Computed values

We ran DFT (PBE) on L12 Cu3Pt and found that its lowest Γ-point phonon frequency excluding acoustic modes (imaginary reported as negative) is 134.9 cm-1.
We ran PET-OMat-S (machine-learned potential) on In3GaP3Sb [Pmm2] and found that its lowest Γ-point phonon frequency excluding acoustic modes (imaginary reported as negative) is 42.07 cm-1.
We ran PBE+D3(BJ) on InTe [P63/mmc] and found that its lowest Γ-point phonon frequency excluding acoustic modes (imaginary reported as negative) is 17.20 cm-1.
We ran MACE-MPA-0 (machine-learned potential) on NaLiLu2O4 [I-4m2] and found that its lowest Γ-point phonon frequency excluding acoustic modes (imaginary reported as negative) is 96.40 cm-1.
When Hf3W3Zr2C4 [P3m1] is calculated with SevenNet-l3i5 (machine-learned potential), the lowest Γ-point phonon frequency excluding acoustic modes (imaginary reported as negative) is -81.72 cm-1.
We ran DFT (PBE) on Ir11Ni [P-6m2] (at a pressure of 4 GPa) and found that its lowest Γ-point phonon frequency excluding acoustic modes (imaginary reported as negative) is 25.03 cm-1.
We ran DFT (PBEsol) on ZrB2 [P6/mmm] (on the lattice of TaB2) and found that its lowest Γ-point phonon frequency excluding acoustic modes (imaginary reported as negative) is 544.1 cm-1.
We ran DFT (PBEsol) on SrGaGeH [P3m1] (+2% (10-10) biaxial strain, out-of-plane dimension fixed) and found that its lowest Γ-point phonon frequency excluding acoustic modes (imaginary reported as negative) is 107.1 cm-1.
We ran DFT (PBE) on potassium lutetium sulfide (KLuS2) [R-3m] and found that its lowest Γ-point phonon frequency excluding acoustic modes (imaginary reported as negative) is 93.87 cm-1.
We ran PET-OMAD-S (machine-learned potential) on AuCuSn2 [P-3m1] and found that its lowest Γ-point phonon frequency excluding acoustic modes (imaginary reported as negative) is 81.37 cm-1.
When a sheet of MoS2 is calculated with DFT (PBE), the lowest Γ-point phonon frequency excluding acoustic modes (imaginary reported as negative) is 274.2 cm-1.
When an ultrathin sheet of cadmium fluoride (CdF2) is calculated with DFT (r2SCAN), the lowest Γ-point phonon frequency excluding acoustic modes (imaginary reported as negative) is 258.1 cm-1.